Computed values

| Crystal | Symmetry | Functional | Result |
|---|---|---|---|
| KLiZnO₂ | #62 | HSE06 hybrid DFT | computed electronic band gap 3.86 eV |
| CaAl2As2 | R-3m | HSE06 hybrid DFT | computed electronic band gap 0.73 eV |
| RbErO₂ | #166 | r2SCAN meta-GGA | crystal density 7.12 g/cc; signed distance to the hull of all other phases (positive above) -108 meV/atom |
| BaPbBiSb | #47 | r2SCAN+rVV10 | crystal density 8.65 g/cc; signed distance to the hull of all other phases (positive above) 127 meV/atom; cohesive energy of the solid 3.22 eV/atom; total density of states (TDOS) at E_F 0.59 per eV per atom |
| InSeI (indium selenide iodide) | #160 | a calculation of effective masses (r2SCAN on HSE06+D3's structure, without spin-orbit coupling) | hole effective mass in the lightest direction 0.86 mₑ; highest hole effective mass in any crystal direction 4.51 mₑ; separation ΔE between the top valence band and the next lower band at the hole band edge 0.00 eV; minimum energy separation to the next conduction band for states near the CBM 3.92 eV; minimum splitting between the top two valence bands near the VBM 0.00 eV |
| SnClF | Pnma | r2SCAN meta-GGA | crystal density 4.10 g/cc; signed distance to the hull of all other phases (positive above) -9 meV/atom; cohesive energy of the solid 3.61 eV/atom |
| KBC₄N₄ | #88 | r2SCAN meta-GGA | ΔH_f -0.03 eV/atom |
| SrSnGeSe₃S | #9 | at 0 K, r2SCAN+rVV10 | largest clamped electro-optic coefficient 15.86 pm/V; maximum clamped electro-optic figure of merit n³r 365.1 pm/V; max. n³r^S/ε (ε parallel to the field) 16.67 pm/V |
| ScMg₇ | #166 | r2SCAN meta-GGA | total magnetic moment per atom 0.00 μB/atom |
| Ti3Te | Pm-3m | GGA-PBEsol | crystal density 6.61 g/cc; total density of states (TDOS) at E_F 1.30 per eV per atom |
| CaZr₃As₄ | #221 | r2SCAN meta-GGA | ΔH_f -1.29 eV/atom |
| RbTiF₅ | #83 | r2SCAN meta-GGA | static relative permittivity 9.7 |